formula & space group & method & remark & directionally averaged hole effective mass (harmonic mean) [m_e] \\
\hline
sodium tantalum nitride NaTaN$_{2}$ & #166 & PW91+SOC & doubtful & 0.340 \\